DFT results

formula & symmetry & case & method & remark & surface energy [J/m²] \\
\hline
(20$\bar{1}$) Zr$_3$NiGa$_3$ surface & C2/m, No. 12 & no spin & DFT-r2SCAN & - & 1.46 \\
(011) BaMg(SeO$_3$)$_2$ surface & P2$_1$/c, No. 14 & - & r2SCAN+rVV10 & - & 0.63 \\
(101) layered double perovskite La$_2$CuSnO$_6$ surface & - & - & DFT-r2SCAN & - & 1.25 \\
(11$\bar{2}$0) Pd$_2$BiPo surface & P$\bar{6}$m2, No. 187 & - & r2SCAN+rVV10 & - & 0.87 \\
(041) Sr$_3$Au$_3$Al$_2$ surface & Cmcm, No. 63 & - & DFT-r2SCAN & - & 0.61 \\
BaCu2GeS4 & I-42m & (001) surface & DFT-r2SCAN & may be polar & 0.93 \\
(20$\bar{2}$1) Hf$_4$Al$_3$ surface & P6/mmm, No. 191 & - & DFT-r2SCAN & - & 2.11 \\
(01$\bar{1}$1) Nb$_2$Be$_{17}$ surface & R$\bar{3}$m, No. 166 & - & DFT-r2SCAN & - & 2.73 \\
MgSi & P21/m & (012) surface & DFT-r2SCAN & - & 0.74 \\
Ag16Ta15MoO48 & P1 & (110) surface & DFT-r2SCAN & - & 1.23 \\
(10$\bar{1}$7) rhombohedral perovskite LaCuO$_3$ surface & - & - & r2SCAN+rVV10 & may be polar & 1.68 \\
FeRh5Ga4 & P4/mmm & (103) surface & r2SCAN+rVV10 & - & 2.14 \\
(120) Na$_2$CdSnS$_4$ surface & Pmn2$_1$, No. 31 & - & DFT-r2SCAN & - & 0.25 \\
(111) Heusler-type Mn$_3$Si surface & - & - & DFT-r2SCAN & - & 1.74 \\
(20$\bar{2}$1) Zr$_4$AlN$_2$ surface & P6$_3$/mmc, No. 194 & - & DFT-r2SCAN & - & 1.72 \\
(0001) Sc$_2$MgO surface & P6$_3$/mmc, No. 194 & - & r2SCAN+rVV10 & - & 1.30 \\
BaPt2SnBi & P21/m & (100) surface & r2SCAN+rVV10 & - & 0.87 \\
(301) PbIn$_2$S$_4$ surface & Pnma, No. 62 & - & DFT-r2SCAN & - & 0.44 \\
(0001) hexagonal K$_2$GeF$_6$ surface & P6$_3$mc, No. 186 & - & DFT-r2SCAN & - & 0.17 \\
(21$\bar{1}$) CaBiTaO$_5$ surface & P1, No. 1 & - & DFT-r2SCAN & - & 0.84 \\
(001) Pt$_2$Ge surface & I4/mmm, No. 139 & - & DFT-r2SCAN & - & 1.20 \\
(101) Be$_5$Te$_3$Se$_2$ surface & C2, No. 5 & - & r2SCAN+rVV10 & - & 0.60 \\
(100) Mn$_6$Zn$_2$CN surface & P4/mmm, No. 123 & - & DFT-r2SCAN & - & 1.41 \\
(21$\bar{3}$0) BaFe$_2$Al$_9$ surface & P6/mmm, No. 191 & - & DFT-r2SCAN & - & 1.37 \\
(112) Ba$_7$CaW$_8$O$_{32}$ surface & I$\bar{4}$, No. 82 & - & DFT-r2SCAN & - & 0.54 \\
(103) Ti$_6$ON$_2$ surface & Pnnm, No. 58 & - & r2SCAN+rVV10 & - & 2.92 \\
MnFeP2 & Pmc21 & (011) surface & DFT-r2SCAN & - & 1.33 \\
(001) Fe$_{11}$Co$_5$ surface & P4/mmm, No. 123 & - & DFT-r2SCAN & - & 2.88 \\
V5GeSi2 & I4/mcm & (112) surface & DFT-r2SCAN & - & 2.37 \\
(111) stannite-type Cu$_2$ZnGeSe$_4$ surface & - & - & DFT-r2SCAN & - & 0.49 \\
(120) Ta$_4$SiTe$_4$ surface & Pbam, No. 55 & - & r2SCAN+rVV10 & - & 0.18 \\
(11$\bar{2}$0) Tc$_2$Fe$_3$Al$_4$ surface & P$\bar{3}$m1, No. 164 & - & DFT-r2SCAN & - & 2.00 \\